Calculations on a F atom occupying an O lattice site paired with a F atom occupying an O lattice site in α-quartz silica (P3221, no. 154) (charge -1, spin 1/2, about C1 symmetry, nucleus: F with 1 Si at 1.65 Å, part of the defect, 1.65 Å from the atom with the most spin) with HSE06 (remark: this charge is never the stable one; in a test radical the isotropic part was over 25% off the all-electron value) yield an a_iso(¹⁹F) of 5.60 MHz and an anisotropic ¹⁹F hyperfine constant b (A∥ = a + 2b) of 39.6 MHz.
Calculations on F at an interstitial site paired with a F atom occupying an O lattice site in monoclinic hafnium oxide (P21/c, no. 14) (charge -1, spin 1/2, on the O site with 3 Hf at a mean 2.08 Å, about C1 symmetry, nucleus: F with 3 Hf at 2.18 to 2.30 Å, 1 F at 2.23 Å and 1 O at 2.39 Å, part of the defect, 2.3 Å from the atom with the most spin) with HSE06 (remark: in a test radical the isotropic part was over 25% off the all-electron value) yield an a_iso(¹⁹F) of 5.44 MHz and an anisotropic ¹⁹F hyperfine constant b (A∥ = a + 2b) of 4.91 MHz.